First-principles data

Formula  Space group  Case  Method  Remark  Result
a-Al2O3 with an OH site density of 7.2 sites/nm²  -  reaction MoF6 → MoF5* + F* at a full inhibitor layer of butylphosphonic acid (bound by BuPO3H2 + OH* → PC4H10O3* + H2O; 5.4 per nm²), less one molecule per cell,, 1.11 nm² periodic slab model  optB88-vdW//r2SCAN+rVV10  not checked against measurements; a higher saddle may lie on the way; an unconfirmed saddle; one patch of a glass that a learned potential made; the reference layer relaxed to a lower form; the slab has a lower form  apparent barrier (transition state vs. separated reactants) 0.26 eV; energy barrier with respect to the adsorbed state 1.14 eV; ΔE_TS, inhibited minus uninhibited surface, each at its best site 1.89 eV
Heusler LiAg2In  Fm-3m  r2SCAN structure  HSE06 hybrid DFT  -  ρ₀λ product (constant mean free path approximation) 9.48 ×10⁻¹⁶ Ω m²
gas-phase reaction Hf(OMe)4 → Hf(OMe)3 + OMe  -  -  a collision-limit estimate on CCSD(T)//PBE0-D3(BJ)  not checked against measurements  upper limit of log10 k∞ (k∞ in s⁻¹) at 200 °C -33.7; upper limit of log10 k∞ (k∞ in s⁻¹) at 300 °C -24.0; upper limit of log10 k∞ (k∞ in s⁻¹) at 400 °C -17.2
H-passivated Si(100)-2×1 (one H on every dimer atom) after an uptake of 5.1 HCl/nm²  -  recoil ejection of SiCl3 from the surface, single 4.402 eV recoil event, entire SiCl3 fragment knocked perpendicularly away from the surface, initially held by 1 Si–Si bond with its Si atom 1.07 Å lower than the highest atom, lateral cell area 1.18 nm², 0 K  r2SCAN molecular dynamics  -  net spin moment inside the atomic spheres of the SiCl3 at 20.59 fs 0.00 μ_B; net spin moment inside the atomic spheres of the SiCl3 at 44.79 fs 0.00 μ_B; net spin moment inside the atomic spheres of the SiCl3 at 73.39 fs 0.00 μ_B; net spin moment inside the atomic spheres of the SiCl3 at 112.99 fs 0.00 μ_B; net spin moment inside the atomic spheres of the SiCl3 at 194.39 fs 0.52 μ_B
Si0.5Ge0.5(001)-(2×1) with H background coverage around the reaction site, fully strained to Si (−2.0%)  -  reaction Si2H6(g) → SiH3* + SiH3* (dissociative adsorption) at the two atoms of one dimer (bare Si and bare Si), 2.36 nm² simulation cell  transition-state theory on r2SCAN+rVV10  this method missed its lab check on barriers; a lower path may exist; one random arrangement of the alloy  log rate (base 10, s⁻¹ per free site) with the gas at 1 Torr as the initial state, at 400 °C 0.1; log rate (base 10, s⁻¹ per free site) with the gas at 1 Torr as the initial state, at 600 °C 0.4; log rate (base 10, s⁻¹ per free site) with the gas at 1 Torr as the initial state, at 800 °C 0.7; log rate (base 10, s⁻¹ per free site) with the gas at 1 Torr as the initial state, at 1000 °C 0.9; log10(k/s⁻¹) from the adsorbed state at 400 °C 7.9; log10(k/s⁻¹) from the adsorbed state at 600 °C 8.9
aluminium nitride  -  Y-on-Al substitution paired with an Al vacancy, net magnetization 1 μB (q = -2), 0 μB (q = -3), metastable geometry for q = -3  DD-r2SCAN  such values missed their lab check  0 K emission peak width (FWHM) for capture of a CBM electron by the -2 charge state 0.51 eV; 0 K emission peak width (FWHM) for capture of a VBM hole by the -3 charge state 0.53 eV
gallium(III) nitride  No. 186  substitutional O on the N site at the (0001) extrinsic stacking fault, defect charge of +1  HSE06 on r2SCAN geometries  not checked against measurements  dopant segregation energy at the site closest to the fault plane, taken from the side of the polar fault with the lower dopant energy, negative values meaning segregation is favored 0.181 eV; dopant segregation energy at the most favorable site near the fault, taken from the side of the polar fault with the lower dopant energy, negative values meaning segregation is favored -0.006 eV
amorphous phase of InGaZnO4 (270 K/ps quench)  -  O atom (bonded to 1 In and 2 Zn at 1.88 to 2.04 Å), quenched sample no. 2, free of defects  LAK on r2SCAN geometries  such values missed their lab check; a learned potential made the glass  ¹⁷O quadrupole coupling C_Q (eQV_zz/h) 4.67 MHz
clean (010) facet of α-MoO3  -  ligand transfer O* + SF4 → O-SF3* + F*, which hands F to a top Mo atom (originally bonded to 6 O), in-plane supercell area: 1.29 nm2  RPBE//r2SCAN+rVV10  not checked against measurements; the slab may be too thin  pre-reaction adsorption energy, negative for a bound state 0.31 eV; reaction energy ΔE_r from the isolated reactants to the product 1.24 eV; ΔE_rxn (separated reactants → product, most favourable site found) 0.98 eV
a free-standing (0001) film of 6 cation layers cut from hexagonal (P-3m1) La2O3  -  indexed on a 3.9 × 3.9 × 6.1 Å cell, bare  PBEsol on r2SCAN+rVV10 geometries  not checked against measurements  surface energy σ (mean of both faces) 0.79 J/m^2; energy relative to the bulk hexagonal (P-3m1) phase 220.2 meV per cation; abs(E_vac(top face) − E_vac(bottom face)) 0.00 eV
near-interfacial H_i defect in an a-HfO2/a-InGaZnO4 stack  -  within amorphous InGaZnO4, 1.9 Å off interface 1, attached to 1 O in charge state q = +1, to 1 O in charge state q = -1  HSE06 hybrid DFT  one site in one model; the H stays a proton, with its electrons on the stack's own atoms; a charge may be bound only by the small cell  net spin magnetic moment in charge state 0 1 μ_B; shortest bond distance from the H atom, to a neighbouring O, charge state 0 1.008 Å; partial charge of the hydrogen atom from intrinsic atomic orbitals, charge state 0 0.36 e; Hirshfeld spin population of the most spin-polarized atom, In, charge state 0 0.25 μ_B
pre-reactive complex for the protonolysis reaction ScCl3 + HCOOH → Sc(HCOO)Cl2 + HCl in the gas phase  -  calculated as a singlet  r2SCAN-D4//ωB97X-D3(BJ)  not checked against measurements  298 K enthalpy referenced to the isolated reactants -154.2 kJ/mol
non-crystalline In–Ga–Zn oxide with [In]:[Ga]:[Zn] = 1:3:2  -  O atom (bonded to 1 In and 2 Ga; 2.67 Å from the defect) at interstitial H (charge +1; as a hydroxyl; nearest metals Ga at 2.5 Å, Ga at 2.6 Å, In at 2.9 Å, In at 3.3 Å and Zn at 3.5 Å)  HSE06 on r2SCAN geometries  such values missed their lab check; a learned potential made the glass  ¹⁷O quadrupole coupling C_Q (eQV_zz/h) 4.24 MHz
SiO2(101) (α-cristobalite, single SiOH: 4.9 nm⁻²)  -  O atom (in Cl3H2HfO3Si; bonded to H and Hf; accepting an H bond from O; one of 2 alike) of the adsorbed product of the step Hf-O-H* + SiCl4 → Hf-O-SiCl3* + HCl (earlier: HfCl4 binds at O-H and loses Cl as HCl, then H2O replaces the grafted group's Cl with OH, releasing HCl (three times)), θ = 0.61 nm⁻²  r2SCAN ΔSCF on r2SCAN+rVV10 geometries  its lab check passed, but had no case like this; the product may have lower forms  E_B(O 1s) (adsorbate-free surface E_vac = 0, calibrated to one experimental line) 537.89 eV; O 1s binding energy shift relative to the substrate peak -0.08 eV; initial-state part of BE(O 1s) − BE(substrate O 1s) -0.07 eV; O 1s XPS shift due to final-state effects, measured from the substrate's own peak -0.01 eV
dicopper oxide  No. 224  Ti-on-Cu substitution  HSE06 hybrid DFT  a further charge may be stable; this method missed its lab check  maximum stable charge state, q_max 2 e; lower limit of the stable charge states 0.00 e
gaseous IrCl2Br  -  name: bromodichloroiridium  ωB97M-V//ωB97X-D3(BJ)  -  ground-state multiplicity 3
Pca2₁ ZrO2  -  biaxially strained (0%) (011) film, monodomain state, direction 1 the long axis and direction 3 the polar axis, with P measured from fluorite  DFT (PBEsol)  not checked against measurements  stiffness matrix element C11 368 GPa; stiffness matrix element C22 376 GPa; stiffness matrix element C33 364 GPa; stiffness matrix element C23 126 GPa; stiffness matrix element C13 113 GPa; stiffness matrix element C12 147 GPa
amorphous In-Ga-Zn oxide (In:Ga:Zn = 2:1:1)  -  O atom (neighbours Zn at 1.96 Å (which has 4 O), In at 2.09 Å (6 O), In at 2.10 Å (6 O)), defect-free, quenched sample 2, 1 eV broadening, energy scale calibrated to ZnO's measured peak  r2SCAN with a full core hole  such values missed their lab check; a learned potential made the glass  oxygen K-edge photoabsorption onset (defined by σ reaching 0.25 Mb) 531.42 eV; center of gravity of the O K-edge absorption from 528 to 548 eV 538.21 eV; energy position of peak 1 of 2 in the O K-edge X-ray absorption near-edge structure 533.5 eV; position of the 2nd of 2 oxygen K-edge absorption peaks 537.5 eV
*Hf(NH2) → *Hf(NH) + *H on the Hf/N-terminated HfN(100) facet  -  -  rev-vdW-DF2  this method missed its lab check; the program warned about an electronic state; the barrier may be too low, as DFT didn't follow the whole path  E_TS − E_IS, with the adsorbed reactant as initial state 0.79 eV
Zr⁻ formation from gaseous Zr(NH2) by electron attachment with loss of neutral NH2  -  -  CCSD(T)//ωB97X-D3(BJ)  not checked against measurements; a ground state's spin is unsure; an atom's spin-orbit lowering may be too small  thermochemical onset at 0 K 3.72 eV
O at an interstitial site in amorphous In-Ga-Zn oxide (In:Ga:Zn = 5:1:3 at. ratio)  -  at a site where it rests at charge 0 as a peroxide ion, with O bonded to Zn at 2.02 Å, Zn at 2.10 Å, In at 2.23 Å, and O bonded to Zn at 2.00 Å, In at 2.31 Å  HSE06 (relaxed in HSE06)  a learned potential made the glass; not checked against measurements, and a related check on crystals missed; one site in one model  (0/−1) level's depth below the conduction band minimum 0.71 eV; (−1/−2) level's depth below the conduction band minimum 1.07 eV; (0/−2) level relative to the valence band maximum 1.27 eV; (0/−1) level relative to the valence band maximum 1.44 eV; (−1/−2) level relative to the valence band maximum 1.09 eV
Lu2Ni2In  No. 65  after r2SCAN structural relaxation, unit cell with c < a < b  r2SCAN + Boltzmann transport with a constant relaxation time  this method missed its lab check on Hall coefficients for a constant mean free path; a component's sign depends on the scattering that is assumed; so anisotropic that a polycrystal's value can lie far from the mean  ordinary low-field Hall coefficient R_H for B ∥ a at 295 K (negative for electrons) -3.55 ×10⁻¹⁰ m³/C; low-field Hall coefficient R_0 for H ∥ b at T = 295 K -0.051 ×10⁻¹⁰ m³/C; normal Hall coefficient at 295 K in a weak magnetic field parallel to c (negative for n-type conduction) -1.51 ×10⁻¹⁰ m³/C; orientationally averaged weak-field ordinary Hall coefficient at 295 K -1.71 ×10⁻¹⁰ m³/C
hafnium zirconate  No. 7  N interstitial, polar orthorhombic phase, Hf and Zr in alternate (001) planes, charge 0, at a 3-fold site of O, C1 symmetry, local vibrational mode: the only one, mainly a stretch of O-N  RPBE at r2SCAN's lattice  its lab check passed, but had no case like this  harmonic vibrational frequency 1113 cm^-1
reaction IrCp(CO)2* + O* → Ir(cyclo[CCHCHCHCH])(CO)2* + OH* on Ir(111)  -  -  optB88-vdW//rev-vdW-DF2  this method puts whole depositions too far uphill  ΔE_rxn (species adsorbed separately) -0.04 eV